Computed values

## Pd2AgAu in R3m, rhombohedral
DFT-r2SCAN results
interband ε2 (0.5 eV): 92
interband ε2 (0.75 eV): 71
interband ε2 (1 eV): 38
interband ε2 (1.25 eV): 28
interband ε2 (1.5 eV): 25
interband ε2 (2 eV): 15

## TaNiRuIr in Pmmm, orthorhombic
DFT-r2SCAN results
interband ε2 (0.5 eV): 41
interband ε2 (0.75 eV): 33
interband ε2 (1 eV): 36
interband ε2 (1.25 eV): 31
interband ε2 (1.5 eV): 32
interband ε2 (2 eV): 36